DFT results

DD-PBE0 predicts that hydrogen interstitial (H_i) in a-In-Ga-Zn-O with In:Ga:Zn = 1:4:1 (174-atom sample no. 6) (remark: a learned potential made the glass; not checked against measurements) has a conduction band minimum minus the (+1/-1) transition level from the lowest formation energy over sites in each charge state (only the hydride included for -1) of 0.11 eV and an EC − ε(+1/-1) with each charge state at its lowest-energy site of 0.39 eV.
transition-state theory on ωB97M-V//r2SCAN+rVV10 predicts that the reaction N-H* + Hf(OtBu)4 → N-Hf(OtBu)3* + tBuOH (Hf(OtBu)4 = tetrakis(tert-butoxo)hafnium) on amorphous Si3N4 with 4.3×10¹⁴ cm⁻² NH2 and 4.3×10¹⁴ cm⁻² NH (2.33 nm² cell, gas at 10 Pa) (remark: not checked against measurements; its edge-sharing tetrahedra may be unusually reactive; one patch of a glass that a learned potential made; the slab has a lower form) has an Arrhenius activation energy for desorption of the gaseous product at 250 °C of 0.68 eV and a common logarithm of k_des in s⁻¹ for the volatile product at 250 °C of 11.9.
ωB97X-D3(BJ) predicts that gaseous MoH5 (name: molybdenum pentahydride) has a Hirshfeld atomic charge of Mo of 0.53 e, a minimum Hirshfeld charge on a single H atom of -0.14 e, a most positive Hirshfeld charge on a single H atom of -0.07 e, a Hirshfeld atomic spin population of molybdenum of 0.98 and a Hirshfeld spin population on each H atom of 0.00.
DFT-PBEsol gives Pca2₁ HfO2 with Zr on 75% of cation sites, the dopants filling neighbouring cation planes one after another along a (stress-free, Zr24Hf8O64 cell, uniform polarization reversal with oxygen crossing the cation planes, through Pbcm) (remark: not checked against measurements) an energy barrier to polarisation reversal, ΔEb of 143.5 meV per formula unit, an E_reversed − E_initial (dopants fixed in place) of 0.0 meV per formula unit and a spontaneous polarisation along c, taken as half the switched charge of 66.5 μC/cm².
ωB97M-V/C-PCM//B3LYP-D4 gives Si–O bond scission in aqueous Si(OH)2F-OSiH3, a molecular model of SiO2, by H2O with the aid of H2SO4 (3 further explicit waters, etchant at 1 mol/L, its parts already together, an alternative to the lowest path found, associative path) (remark: this method missed its lab check) a largest free energy barrier at 25 °C measured from the reactants or any preceding minimum of 70.6 kJ/mol.
HSE06-D3(BJ)//r2SCAN+rVV10 predicts that the reaction O-H* + Ru(EtCp)2 → O-Ru(EtCp)* + EtCpH (Ru(EtCp)2 = bis(ethylcyclopentadienyl)ruthenium) at a full inhibitor layer of acetylacetone (enol) (bound by Hacac + OH* → C5H7O2* + H2O; 3.1 per nm²) on a-Ta2O5 slab with 4.7 surface OH per nm² (1.27 nm² cell) (remark: not checked against measurements; one patch of a glass that a learned potential made; the slab has a lower form) has a reaction energy from the separated reactants to the adsorbed products of 1.22 eV and an energy of the separated products relative to the separated reactants of 1.61 eV.
DFT-HSE06 predicts that Co_Mo point defect in suspended monolayer 2H-MoS2 (remark: such sites, shapes and spins missed their lab check) has a total spin magnetization for charge state -2 of 5 μB, a nearest-neighbor Co–S distance in charge state -2 of 2.40 Å and a QB(Co) at q = -2 of 0.96 e.
B3LYP-D4/C-PCM gives the fourth transition state in the aqueous cleavage of the Si-N bond of SiH2(NH2)-NHSiH3 (a cluster model of hydrogen-rich nitride or polysilazane) by water (helped by H3PO4) (3 further explicit waters, etchant at 1 mol/L, associative path; at this point: H transfer) a length of the Si–N bond to the leaving group of 1.978 Å and an imaginary frequency (absolute value) of 736 1/cm.
PBEsol ΔSCF on r2SCAN+rVV10 geometries gives a surface Si atom (bonded to 4 O, and to N of the adsorbate; 1.4 Å below the adsorbate-free surface's top heavy atom) beside intact adsorbed SiMe3(NHSiMe3) on dried amorphous SiO2, with strained, exposed Si and 1.4 free OH per nm² (coverage 0.69 per nm²) (remark: its lab check passed, but had no case like this; one small patch, and a learned potential made the glass; the surface is metastable, as it has a lower form) a Si 2p3/2 binding energy (referenced to the vacuum level of the adsorbate-free surface, calibrated to one measured line) of 108.81 eV and a ΔBE(Si 2p3/2) vs. the substrate peak of 0.24 eV.
r2SCAN+rVV10 gives monoclinic (P21/c) ZrO2 with In on 6.25% of the cation sites and compensating vacancies on 1.56% of the O sites (clamped to the polar phase's (001) plane at +2% biaxial strain, in its own lowest orientation, one quasi-random Zr30In2O63 cell) a density of 5.832 g cm⁻³ and an effective infrared-active mode frequency of 346 1/cm.
r2SCAN+rVV10 predicts that acetylacetone (enol) adsorbed on O-covered TiN(111) (1 ML O in the sites the next N layer would occupy), 1/3 of the O carrying H (0.93 nm² cell) has an adsorption-induced change in cell dipole moment, positive with the positive end outward of 0.22 e Å, a work function change upon adsorption of -0.44 eV, a zero-point correction to the adsorption energy, ΔE_ZPE of 0.04 eV and an adsorption entropy ΔS_ads at 250 °C and 1 bar, harmonic approximation of -190 J/(mol K).
rev-vdW-DF2 gives the dissociation step N2H4(ad) → 2 NH2(ad) on Ru(0001) initially covered with 2.5 × 10¹⁴ acac per cm² (1.59 nm² cell, acac: acetylacetonate) (remark: not checked against measurements) a reaction energy E_rxn, non-interacting separate adsorbates of -1.03 eV.
ωB97M-V/SMD//B3LYP-D4 with 12 explicit outer waters gives [Co(C6H5O2)(H2O)4]⁺ in aqueous solution (octahedral, quartet, ligand bound by 1 phenolic O and 1 phenolic OH, protonated at coordinated phenolic O; ligand, in any protonation state: catecholate) a sum of IAO charges on the outer-shell water molecules of 0.27 e.
ωB97M-V//ωB97X-D3(BJ) gives the gas-phase dissociative ionization e⁻ + GeMe3(NEt2) → GeMe2(NEt2)⁺ + CH3 + 2 e⁻ (remark: not checked against measurements) a 0 K thermochemical threshold energy of 8.86 eV.
rev-vdW-DF2 predicts that adsorbed CH3C on the (110) surface of tungsten (1.14 nm² cell) has a φ (coverage 10.5 nm⁻²) of 3.85 eV and a mean Bader charge per adsorbate at 10.5 per nm² of -0.86 e.
r2SCAN ΔSCF on r2SCAN+rVV10 geometries gives a C atom (bonded to H, N and C, and to Al and Ru of the surface) of intact adsorbed pyridine on bare (110) face of RuAl (coverage 1.00 per nm²) (remark: its lab check passed, but had no case like this) a C 1s binding energy (referenced to the Fermi level, calibrated to one measured line) of 284.98 eV.
LDA on r2SCAN geometries predicts that the extrinsic stacking fault on (111) in BN in F-43m (remark: not checked against measurements) has a fault energy per unit area of 169 mJ/m².
DFT-r2SCAN gives SrPdIn in Pnma (r2SCAN structure, axes b < a < c) a ballistic-limit conductance per cross-sectional area, current crossing the (111) plane of 0.458 ×10¹⁵ S/m².
r2SCAN+rVV10//rev-vdW-DF2 gives O2 on Co(0001) (remark: the same calculation in rev-vdW-DF2 missed its lab check on binding energies; its magnetic state may differ from rev-vdW-DF2's; some starts fell apart, so it may be short-lived) a free energy of adsorption with harmonic vibrational contributions at 200 °C and 10 Pa of 0.29 eV, a free energy of adsorption with harmonic vibrational contributions at 300 °C and 10 Pa of 0.52 eV and a free energy of adsorption with harmonic vibrational contributions at 400 °C and 10 Pa of 0.75 eV.
DFT-HSE06 gives wurtzite GaN doped with 50% Er on the cation sites (stress-free, one quasi-random Ga24Er24N48 cell) (remark: the same calculation in r2SCAN+rVV10 missed its lab check) a high-frequency relative permittivity ε∞ perpendicular to c of 5.58 and an ion-clamped dielectric constant parallel to c of 5.74.
DD-PBE0 gives chlorine substituting for oxygen in amorphous indium gallium zinc oxide (In:Ga:Zn = 4:1:1) (at an O site originally bonded to Ga at 2.00 Å, Zn at 2.07 Å, In at 2.27 Å, In at 2.30 Å, Fermi level at the conduction band minimum, against ½Cl2 and ½O2) (remark: a learned potential made the glass; not checked against measurements; one site in one model; includes a lasting rearrangement of the glass) a defect formation energy, q = +1 of 1.50 eV.
scalar-relativistic CCSD(T) predicts that an isolated pair of neutral Na and In atoms (lowest electronic state found, spin-unrestricted) (remark: unlike r2SCAN's) has a net unpaired electron count at an internuclear distance of 0.4 Å of 0.00 and a net unpaired electron count at an internuclear distance of 2.6 Å of 0.00.
scalar-relativistic LDA gives a neutral V atom interacting with a neutral Mn atom in vacuum (lowest electronic state found, head-on collision, by centre-of-mass energy) (remark: not checked against measurements) a closest-approach distance at 1000 eV of 0.506 Å and a closest-approach distance at 3000 eV of 0.3409 Å.
optB88-vdW on rev-vdW-DF2 geometries predicts that an ordered monolayer of the alkene C12H7F17 (Si-H* + R-CH=CH2 → Si-CH2CH2R*, R = 1H,1H,2H,2H-perfluorodecyl) on (2×1)-reconstructed Si(100) surface with each dimer atom capped by a single H (2.26 molecules per nm², 2 per cell) (remark: not checked against measurements) has a reaction energy per molecule relative to the uncoated surface and gas-phase molecules (negative = favorable) of -2.54 eV.
binary-encounter-Bethe (BEB) theory on Hartree-Fock orbitals with an ωB97M-V threshold gives gaseous GaMe(SH) (name: methyl(sulfanyl)gallium) (remark: not checked against measurements) an electron-impact ionisation rate coefficient for Maxwellian electrons at kT = 2 eV of 5.9e-16 m³/s, an electron-impact ionisation rate coefficient for Maxwellian electrons at kT = 3 eV of 3.6e-15 m³/s, an electron-impact ionisation rate coefficient for Maxwellian electrons at kT = 5 eV of 1.9e-14 m³/s and an electron-impact ionisation rate coefficient for Maxwellian electrons at kT = 10 eV of 8.4e-14 m³/s.
DFT (LDA) gives monoclinic (P21/c) HfO2 with Sc on 3.12% of the cation sites and Nb on 3.12% of the cation sites (stress-free, one quasi-random Hf30ScNbO64 cell) a ⟨ε^S⟩, static relative permittivity of 17.9, a lowest principal clamped static permittivity ε^S of 14.5, an intermediate principal static dielectric constant (strain-clamped) of 18.5 and a largest principal static dielectric constant at fixed strain of 20.6.
DFT-r2SCAN predicts that an O atom (bonded to 3 In and 1 Ga; 3.71 Å from the defect) at interstitial H (charge +1; as a hydroxyl; nearest metals Zn at 2.4 Å, Zn at 2.4 Å, In at 2.7 Å, In at 3.4 Å and Ga at 3.5 Å) in amorphous In-Ga-Zn-O (In:Ga:Zn = 2:2:1) (remark: not checked against measurements; a learned potential made the glass; without the cell's charged background, about 0.2 eV higher per unit of positive charge; with the core hole its sign may differ) has an O 1s XPS binding energy shift (initial-state approximation) referenced to the mean of all O sites in the defect-free film of 0.25 eV and an initial-state oxygen 1s core-electron binding energy minus that of the same atom without the defect of 0.01 eV.
DD-RSH-CAM predicts that a Cu_{Hf} center in HfO2 in Pca21 (remark: less sure for a partly filled d or f shell; the carriers may be the host's own; a charge may not be stable; this method missed its lab check) has a (3+/4+) transition level above the valence band of 0.94 eV, a (3+/4+) transition level below the conduction band of 6.16 eV, a (+/3+) transition level above the valence band of 1.35 eV and a (+/3+) transition level below the conduction band of 5.76 eV.
r2SCAN on r2SCAN+rVV10 geometries gives one He atom in C96H54 model of a-C:H at 36 at% H (at one cell's bottleneck, centred 1.68 Å from the nearest atom of the undisturbed glass, closest contact He to H 1.77 Å) (remark: not checked against measurements; the glass is a bond-switching model) an activation energy for permeation, from the gas phase to the top of the easiest path through the glass of 0.51 eV and a diffusion barrier (highest point on the lowest-barrier path through the glass, relative to the lowest-energy site) of 0.48 eV.
r2SCAN+rVV10 predicts that the ligand transfer O* + SOCl2 → O-SOCl* + Cl*, which hands Cl to a top Ti atom (originally bonded to 5 O) on clean anatase TiO2(101) (1.55 nm² cell) has a bond distance of the new Cl–Ti bond in the final state of 2.24 Å and a bond distance of the new S–O bond in the final state of 1.54 Å.
HSE06 on r2SCAN geometries predicts that a Zn atom (bonded to 4 O; 3.81 Å from the defect) at interstitial H (charge -1; as a hydroxyl; nearest metals Zn at 2.2 Å, Zn at 2.3 Å, Ga at 2.4 Å, In at 2.7 Å and In at 3.0 Å) in amorphous InGaZnO4 (remark: such values missed their lab check; a learned potential made the glass; it may ionize in a larger cell; metals trap two of the electrons, and in HSE06 such forms are almost never as stable as charge +1; includes a lasting rearrangement of the glass) has a QCC C_Q for Zn-67 of -21.1 MHz.
DFT-r2SCAN gives zinc-doped Hf0.5Zr0.5O2 in the polar Pca2_1 phase, Zn on 3.12% of cation sites with compensating V_O on 1.56% of O sites ((111) film at 0% biaxial strain, one quasi-random Zr16Hf15ZnO63 cell, single domain, axis 1 the long one and 3 along the polarization as counted from fluorite) (remark: not checked against measurements) a piezoelectric modulus e33 of -1.25 C/m², a piezoelectric modulus e31 of -1.84 C/m², a piezoelectric modulus e32 of -1.65 C/m², a piezoelectric modulus e15 of -0.27 C/m² and a piezoelectric modulus e24 of 0.64 C/m².